## monoclinic Ca8Ir2Sn (C2)
r2SCAN results
elastic constant C46: 1.9 GPa

## Sc3Ni2In (P4/mmm)
r2SCAN results
elastic constant C11: 155 GPa
elastic constant C12: 60.0 GPa
elastic constant C13: 79.4 GPa
elastic constant C33: 119 GPa
elastic constant C44: 52.9 GPa
elastic constant C66: 45.2 GPa